Calculated properties

MgO6Sc2Sn in R3, #146
functional: rigid-ion Morse (force field)
lowest Γ-point phonon frequency excluding acoustic modes (imaginary reported as negative): 205.0 cm^-1

Ca4ClS2Sb in I4/mmm, #139
functional: DFT (PBEsol)
lowest Γ-point phonon frequency excluding acoustic modes (imaginary reported as negative): 76.77 cm^-1

SSeSn3Te in C2/c, #15
functional: SevenNet-0 (machine-learned potential)
lowest Γ-point phonon frequency excluding acoustic modes (imaginary reported as negative): -81.59 cm^-1

CO2 (carbon dioxide) in P42/mnm, #136, at 0.5 GPa
functional: r2SCAN+D3(BJ)
lowest Γ-point phonon frequency excluding acoustic modes (imaginary reported as negative): 111.2 cm^-1

Zr4Nb4Mo in I4/mmm
functional: PET-OMat-S (machine-learned potential)
lowest Γ-point phonon frequency excluding acoustic modes (imaginary reported as negative): 32.15 cm^-1

Li2NaRh3Se6 in R-3, #148
functional: DFT (PBEsol)
lowest Γ-point phonon frequency excluding acoustic modes (imaginary reported as negative): 94.18 cm^-1

C2FeY in P4/nmm, #129
functional: PET-OMat-S (machine-learned potential)
lowest Γ-point phonon frequency excluding acoustic modes (imaginary reported as negative): 114.2 cm^-1

cooperite (platinum(II) sulfide), -0.75% biaxial strain in the (001) plane
functional: WC
lowest Γ-point phonon frequency excluding acoustic modes (imaginary reported as negative): 105.3 cm^-1